Compound	Space group	Functional	Result
Ru2TaSn	Fm-3m	DFT-PBE	maximum atomic magnetic moment μ_max 0.24 μ_B; magnetic polarization J 0.09 T; magnitude of the spin polarization at the Fermi level 28 %; energy change from FM to the most stable non-FM ordering 0.0 meV per magnetic atom
MgGaAlO4	Imma	DFT-r2SCAN	atomic volume 9.6 Å^3/atom
rhombohedral CLu₂Se	R3̄m, no. 166	r²SCAN+rVV10	ρ_calc 10.02 g/cm^3; cohesive energy 6.33 eV per atom; D(EF) 0.034 per eV per atom
tetragonal GaO₄V₂	I4₁md, no. 109	r²SCAN+U	E_form -2.37 eV per atom
LiFeSe2	I-42d	DFT-HSE06	atomic volume 23.4 Å^3/atom
monoclinic B₂H₆	C2/m, no. 12	optB86b-vdW	net spin moment 0.00 μB/atom
monoclinic Fe₃Li₄O₈Ti	C2/m, no. 12	r²SCAN+U	maximum atomic magnetic moment μ_max 3.97 μ_B; magnetic polarization J 0.00 T; energy change from FM to the most stable non-FM ordering -4 meV per magnetic atom
rhombohedral Li₄Sn	R3̄m, no. 166	DFT-r2SCAN	ρ_calc 2.71 g/cm^3; energy relative to competing phases 16 meV atom⁻¹; cohesive energy 2.30 eV per atom; D(EF) 0.19 per eV per atom
MgMnSe2	I-42d	DFT-HSE06	calculated direct gap Eg^dir 3.49 eV
rhombohedral GeTe₄Y₂	R3̄m, no. 166	r²SCAN+rVV10	calculated energy band gap 1.37 eV
Si3B2O6(BO3)2	C2	DFT-PBE	E_form -2.52 eV per atom
cubic Cr₃GaH	Pm3̄m, no. 221	DFT-PBEsol	atomic volume 10.1 Å^3/atom